Relaxed structures from a DFT study of an As vacancy near the interface of Al2O3 on In0.5Ga0.5As(110)

They can include metastable forms and reference structures, such as a clean host or a free molecule. Learned potentials proposed many of the starting structures, and made any amorphous part.

A periodic cell (Al120As107Ga60H8In48O180, charge -2, net moment 1 μB), relaxed in HSE06:
523
Lattice="11.849 12.4576 0 -11.849 12.4576 0 0.4713 -0.3127 30.4117" pbc="T T T"
As 1.622 4.118 0.165
As 1.624 8.22 0.202
As -4.487 8.264 0.196
As 7.364 8.256 0.182
As 1.647 16.58 0.161
As 1.634 20.686 0.202
As -10.234 12.416 0.326
As 1.634 12.427 0.317
As -4.028 16.603 0.438
As 7.815 16.603 0.446
Ga 3.085 6.169 0.499
Ga 3.097 18.641 0.503
Ga -2.949 6.459 0.68
Ga -2.9 10.033 0.732
Ga 8.945 10.025 0.726
Ga -2.769 14.368 0.657
Ga 9.075 14.37 0.663
Ga -2.942 18.911 0.67
Ga 2.73 10.284 0.847
As -4.094 12.281 0.845
As 7.749 12.279 0.831
Ga -9.116 10.29 0.867
Ga -9.109 14.536 0.866
Ga 2.749 14.544 0.891
H -3.274 12.297 2.122
H 8.568 12.291 2.109
In 0.219 4.119 2.389
In 0.227 16.575 2.375
In -5.777 8.201 2.496
In 0.277 8.204 2.457
In 6.058 8.189 2.472
In -11.686 12.34 2.521
In 0.169 12.343 2.504
In -5.736 16.604 2.505
In 6.112 16.612 2.514
In 0.28 20.67 2.454
As -1.362 2.017 2.647
As 4.432 6.147 2.587
As -1.412 6.188 2.577
As -7.436 10.244 2.649
As -1.394 10.225 2.647
As 4.409 10.237 2.631
As -1.352 14.476 2.636
As -7.385 14.551 2.584
As 4.463 14.556 2.633
As -1.4 18.649 2.562
As 4.441 18.616 2.593
As -1.407 22.683 2.649
In -5.996 12.38 2.734
In 5.844 12.377 2.708
As 1.685 4.084 4.597
As -4.222 8.213 4.621
As 1.724 8.188 4.642
As 7.615 8.203 4.596
As -10.134 12.369 4.643
As 1.723 12.365 4.631
As -4.183 16.528 4.61
As 1.686 16.548 4.593
As 7.652 16.537 4.63
Ga -2.817 18.608 4.636
As 1.739 20.66 4.631
Ga 3.119 6.119 4.677
Ga -2.813 6.157 4.665
Ga -2.849 10.286 4.672
Ga 3.063 10.27 4.721
Ga 8.979 10.274 4.669
As -4.245 12.362 4.699
As 7.592 12.37 4.681
Ga -2.842 14.433 4.662
Ga 8.995 14.449 4.669
Ga -8.778 14.477 4.664
Ga 3.057 14.48 4.705
Ga 3.119 18.586 4.675
Ga -8.768 10.287 4.752
As -1.491 1.979 6.736
In 0.156 4.028 6.741
As -1.468 6.11 6.746
As 4.45 6.098 6.742
In -5.817 8.226 6.728
In 0.083 8.215 6.697
In 6.032 8.176 6.703
As -1.51 10.303 6.74
In 0.11 12.356 6.702
As -7.385 14.415 6.678
As -1.49 14.419 6.732
In -5.79 16.483 6.702
In 0.093 16.503 6.685
In 6.044 16.52 6.72
As -1.479 18.595 6.713
As 4.449 18.59 6.742
In 0.105 20.674 6.679
As -1.498 22.749 6.717
In 0.113 24.825 6.728
As -7.394 10.314 6.791
As 4.451 10.271 6.759
In 6.023 12.366 6.787
As 4.43 14.448 6.765
In -5.74 12.377 6.873
As 1.781 3.919 8.815
Ga -2.862 6.144 8.817
Ga 3.04 6.055 8.794
As -4.216 8.245 8.8
As 1.684 8.166 8.769
As 7.623 8.181 8.784
Ga 3.045 10.246 8.812
Ga 8.978 10.271 8.788
Ga -2.951 10.412 8.792
As 1.678 12.334 8.806
As -10.158 12.366 8.805
Ga -2.912 14.334 8.797
Ga 3.024 14.427 8.826
Ga 8.995 14.43 8.823
As -4.19 16.475 8.77
As 1.662 16.505 8.793
As 7.626 16.51 8.805
Ga -2.862 18.559 8.789
Ga 3.036 18.587 8.783
As 1.681 20.667 8.766
Ga -8.803 10.297 8.863
As 7.617 12.357 8.851
Ga -8.514 14.309 8.908
As -4.409 12.406 9.102
As 4.472 5.928 10.802
In 6 8.066 10.848
In 0.06 8.212 10.834
In -5.866 8.397 10.849
As 4.456 10.205 10.847
As -1.56 10.286 10.84
In -5.864 16.169 10.789
As 4.452 18.676 10.801
In 0.073 20.643 10.835
As -1.499 1.951 10.899
In 0.167 3.988 10.896
As -1.47 6.075 10.878
As -7.387 10.581 10.87
In 0.064 12.343 10.888
In 5.979 12.343 10.908
In 11.971 12.33 10.909
As -1.55 14.407 10.904
As 4.404 14.436 10.891
In 0.064 16.455 10.889
In 5.984 16.539 10.854
As -1.517 18.552 10.88
As -1.526 22.729 10.851
In -6.785 13.341 11.11
Ga 3.079 6.011 12.835
Ga 8.842 10.276 12.843
Ga -3.106 10.414 12.796
As -4.571 12.46 12.85
Ga 3.072 18.568 12.833
As 1.851 3.861 12.921
Ga -2.935 6.094 12.892
As 1.726 8.132 12.856
As -4.29 8.197 12.938
Ga 3.118 10.208 12.927
Ga -8.746 10.261 12.911
As 1.727 12.277 12.939
Ga 8.929 14.397 12.943
As 1.728 16.479 12.932
Ga -2.964 18.498 12.91
As 1.711 20.638 12.871
As 7.549 8.137 12.956
As -10.186 12.265 13.034
As 7.502 12.358 13.028
Ga -8.539 14.168 13.039
Ga -2.985 14.352 12.976
Ga 3.064 14.379 12.993
As -4.344 16.447 12.964
As 7.54 16.482 12.959
In -0.074 8.195 14.755
As -1.658 10.257 14.777
In -0.054 20.625 14.793
As -1.419 1.963 14.931
As -1.495 6.016 14.904
In -0.001 12.254 14.903
As -1.415 14.407 14.94
As -1.533 18.486 14.936
As -1.659 22.65 14.856
In 0.211 3.987 14.961
As 4.312 6.068 14.976
In -5.872 8.158 15.043
As 4.487 10.248 15.027
As -7.364 10.292 15.027
In 11.791 12.225 14.961
In 0.145 16.473 15.013
As 4.332 18.568 14.951
In 5.966 8.097 15.063
As 4.42 14.379 15.128
In -5.91 16.448 15.098
In 5.933 16.489 15.053
In -5.604 12.382 15.308
In 6.162 12.354 15.343
As -7.415 14.351 15.286
Ga 2.537 18.785 16.645
Ga 2.501 6.333 16.66
Ga -9.09 9.936 16.741
Ga 2.751 9.933 16.744
Ga 8.915 10.221 16.947
Ga -2.887 10.255 16.913
As 7.832 16.315 16.917
Ga -2.865 6.026 16.964
As 1.036 8.22 17.04
As -10.209 12.207 16.989
As 1.66 12.215 16.96
Ga 2.801 14.402 17.005
As -3.983 16.278 16.955
Ga -2.873 18.458 17.009
Ga -9.049 14.392 17.078
As 1.065 20.653 17.064
As 7.548 8.037 17.196
As -4.271 8.069 17.166
Ga -2.333 14.258 17.228
Ga 9.428 14.291 17.168
As 1.413 4.134 17.318
As 1.451 16.6 17.305
As -4.018 12.406 17.442
As 7.794 12.409 17.437
H -8.379 9.459 18.217
H 3.481 9.473 18.197
H 7.085 16.377 18.23
O 3.539 19.105 18.244
O 3.501 6.654 18.259
O -1.48 9.982 18.294
H -4.726 16.323 18.275
O -1.501 22.416 18.301
O -1.211 2.728 18.419
O -1.131 15.246 18.442
O -1.93 5.511 18.806
O -1.907 17.989 18.842
O 3.404 13.926 18.9
Al -0.635 4.325 18.966
O -8.461 13.904 18.959
Al -0.57 16.847 19.042
O -1.361 12.912 19.065
O 10.448 12.863 19.109
O -6.888 16.566 19.123
O 4.979 16.564 19.118
Al -0.825 11.334 19.209
Al 11.024 11.303 19.211
Al -9.748 12.582 19.33
Al 2.116 12.608 19.303
Al 3.791 5.364 19.394
Al 3.849 8 19.367
Al 3.815 17.824 19.387
Al 3.86 20.456 19.353
Al -4.776 8.472 19.62
Al 7.054 8.473 19.636
O -6.58 9.09 19.588
O 5.251 9.098 19.598
Al -2.082 9.122 19.738
O -3.765 9.895 19.698
O 8.07 9.895 19.696
O 0.823 11.191 19.774
Al -2.097 21.567 19.754
O 0.814 23.614 19.798
Al -0.727 1.776 19.939
O -3.051 7.677 19.86
Al -0.696 14.267 19.944
O -3.075 20.134 19.887
Al -7.842 15.192 19.995
Al 4.014 15.193 19.97
O -5.552 11.608 20.091
O 6.299 11.607 20.094
O 2.791 4.139 20.228
Al -2.84 6.041 20.231
O -8.599 11.256 20.227
O 3.254 11.286 20.22
O 2.802 16.605 20.217
Al -2.853 18.497 20.249
O 1.083 1.363 20.268
O 2.305 8.402 20.32
O 1.111 13.839 20.262
O 2.298 20.819 20.316
O 4.549 6.636 20.4
Al -6.935 10.628 20.385
Al 4.91 10.639 20.393
O -5.923 14.806 20.44
O 5.941 14.803 20.427
Al -5.627 16.527 20.372
Al 6.235 16.523 20.374
O 0.717 18.183 20.426
O 4.563 19.093 20.395
O -4.495 5.414 20.51
O 0.757 5.775 20.47
Al 1.936 10.124 20.545
O -4.508 17.874 20.52
Al 1.938 22.545 20.548
O -0.92 3.607 20.67
O -0.549 8.562 20.699
O -0.909 16.066 20.712
O -0.556 20.993 20.698
O 10.087 10.722 20.787
O -1.753 10.756 20.773
Al -3.727 11.237 20.756
Al 8.13 11.229 20.766
Al -5.523 13.179 20.77
Al 6.336 13.178 20.771
Al 0.83 7.444 20.917
Al 0.814 19.865 20.889
O -3.793 13.025 21.12
O 8.061 13.018 21.129
O -5.098 7.977 21.404
O 6.729 7.981 21.414
Al 1.673 4.667 21.487
Al -5.945 6.397 21.546
Al 1.674 17.109 21.477
Al 5.888 6.395 21.554
O -1.167 13.678 21.695
O 10.676 13.692 21.709
O -8.314 14.639 21.68
O 3.55 14.636 21.656
Al 1.841 1.824 21.779
O -1.995 5.951 21.848
Al 1.86 14.275 21.784
O -6.454 17.043 21.868
O 5.411 17.04 21.866
O -2.009 18.403 21.863
Al -0.642 9.971 21.978
Al -0.632 22.414 21.98
O -6.84 10.209 22.144
O -6.61 12.898 22.079
O 5.252 12.902 22.082
Al -1.594 4.221 22.202
O 1.222 9.988 22.161
O 5.001 10.221 22.154
Al -2.82 13.899 22.236
Al 9.025 13.903 22.245
Al -1.61 16.677 22.225
O 1.227 22.42 22.166
O -4.072 10.525 22.399
O 7.771 10.519 22.406
O 1.129 3.241 22.502
O 1.15 15.692 22.507
Al -5.354 9.275 22.559
Al 6.483 9.278 22.569
O -3.083 15.629 22.612
O 8.772 15.638 22.606
O 2.622 5.467 22.74
O 0.592 7.146 22.743
O 2.629 17.926 22.714
O 0.588 19.561 22.715
Al -1.2 7.183 22.986
O -10.426 12.997 22.959
O 1.429 12.992 22.955
Al -7.032 14.46 22.985
Al 4.825 14.466 22.975
Al -1.199 19.632 22.987
O 5.168 6.65 23.138
Al -0.366 12.905 23.056
Al 11.478 12.905 23.061
O 5.173 19.108 23.126
O -1.414 8.912 23.192
O -1.4 21.36 23.2
Al 4.322 5.072 23.323
O -0.786 11.268 23.301
O 11.068 11.263 23.298
Al -7.074 11.64 23.256
Al 4.779 11.651 23.266
Al 4.327 17.53 23.312
O -0.704 4.413 23.707
Al 1.975 9.699 23.729
O -2.892 12.927 23.716
O 8.961 12.927 23.722
O -0.698 16.862 23.713
Al 1.981 22.149 23.732
Al 1.973 6.662 23.923
O 2.905 8.224 23.859
Al -3.876 11.421 23.949
O -5.389 14.462 23.876
O 6.472 14.476 23.869
Al 1.974 19.108 23.908
O 2.901 20.669 23.851
Al 7.977 11.419 23.952
O -7.553 15.913 24.032
O 4.294 15.912 24.021
O -8.635 10.935 24.14
O 3.201 10.954 24.142
Al -4.232 15.789 24.106
Al 7.63 15.805 24.101
O -5.681 8.747 24.187
O 6.16 8.753 24.198
O -5.574 11.732 24.199
O 6.282 11.744 24.206
O -7.748 13.228 24.16
O 4.105 13.239 24.154
Al 0.479 3.027 24.285
Al 0.486 15.477 24.287
O -0.649 1.586 24.372
Al 4.54 7.68 24.407
O -0.65 14.043 24.365
Al 4.542 20.136 24.394
Al 2.363 13.038 24.48
Al -9.491 13.056 24.482
O -1.711 6.733 24.609
Al -1.118 10.069 24.599
O -1.708 19.182 24.61
Al -1.113 22.525 24.601
O -4.91 17.235 24.652
O 6.941 17.243 24.654
O 2.077 2.276 24.945
O 3.621 6.06 24.912
O 0.709 9.721 24.922
O 2.079 14.719 24.943
O 3.624 18.508 24.897
O 0.714 22.177 24.924
O -2.968 10.317 24.958
O 8.885 10.316 24.96
Al -0.599 5.365 25.248
Al 6.056 13.208 25.247
Al -2.321 13.773 25.224
Al 9.529 13.777 25.229
Al -0.594 17.816 25.25
Al -5.818 13.182 25.258
O -3.012 15.406 25.348
O 8.841 15.413 25.348
O 0.921 6.424 25.397
O 0.925 18.877 25.387
Al -8.141 15.283 25.562
Al 3.709 15.272 25.551
O 0.256 3.87 25.845
O 0.264 16.322 25.846
Al -5.281 8.522 25.905
Al 6.569 8.52 25.913
Al -8.52 11.065 25.979
Al 3.322 11.059 25.987
O -9.782 12.3 26.041
O 2.061 12.295 26.045
O -4.116 12.971 25.956
O 7.744 12.983 25.959
O -4.307 7.029 26.075
Al -2.557 7.052 26.143
O -7.014 8.195 26.116
O 4.837 8.191 26.131
O -4.305 19.483 26.073
Al -2.555 19.504 26.143
O -6.912 11.482 26.308
O 4.932 11.456 26.309
O -6.826 14.289 26.327
O 5.034 14.29 26.321
Al -4.985 17.785 26.285
Al 6.864 17.789 26.288
O -1.066 10.336 26.375
O -1.062 22.791 26.376
Al 3.796 5.641 26.641
Al 3.797 18.094 26.628
O 3.004 4.017 26.729
O -1.634 5.67 26.748
O 3.01 16.468 26.719
O -1.628 18.124 26.748
O 2.528 9.735 26.832
Al 0.662 9.969 26.775
Al -2.853 10.121 26.78
Al 9.001 10.118 26.782
O 2.534 22.2 26.827
Al 0.667 22.427 26.774
O -4.697 9.838 26.917
O 7.156 9.834 26.924
O -1.743 13.903 26.871
O 10.105 13.908 26.878
O 5.387 5.458 27.072
Al 1.195 6.842 27.143
O 5.385 17.922 27.07
Al 1.197 19.297 27.135
Al 1.333 3.694 27.242
Al -2.85 15.528 27.152
Al 8.998 15.53 27.155
Al 1.341 16.146 27.243
O -2.386 8.39 27.271
O -2.381 20.843 27.269
O 2.912 6.99 27.432
O 2.914 19.447 27.419
Al 3.752 8.592 27.515
O -4.105 16.781 27.479
O 7.74 16.781 27.482
Al 3.753 21.049 27.504
O 0.311 8.298 27.582
O 0.318 20.754 27.579
Al 5.769 10.746 27.684
Al -6.079 10.753 27.681
Al -3.918 12.822 27.718
Al 7.935 12.823 27.72
O 0.954 2.002 27.813
Al -10.079 12.805 27.822
Al 1.77 12.801 27.827
O 0.957 14.457 27.815
O 0.756 5.292 27.943
O 0.763 17.747 27.94
O -2.765 11.493 27.967
O 0.508 11.481 27.956
O 9.089 11.493 27.966
O 0.51 23.942 27.952
Al -6.878 13.688 28.072
Al 4.975 13.684 28.066
Al -0.752 1.882 28.247
O 3.408 13.03 28.238
Al -0.75 14.335 28.24
O -1.434 3.533 28.31
Al -0.979 5.233 28.339
O -5.554 12.355 28.285
O 6.298 12.353 28.279
O -8.446 13.035 28.253
O -3.786 14.466 28.27
O 8.063 14.467 28.275
O -1.43 15.986 28.305
Al -0.972 17.686 28.337
O -7.086 9.592 28.468
O 4.763 9.59 28.483
Al -1.179 8.269 28.614
Al -1.172 20.725 28.611
Al -1.119 11.499 28.78
Al 10.735 11.5 28.781
Al -4.878 15.792 28.853
Al 6.968 15.79 28.856
O -6.399 15.049 29.001
O 5.448 15.043 29.002
O -1.333 6.622 29.339
O -1.324 19.078 29.335
O -1.267 9.829 29.476
O -1.143 13.183 29.491
O 10.706 13.184 29.495
O -1.265 22.285 29.474
H 4.621 5.861 29.75
H 4.635 18.333 29.756
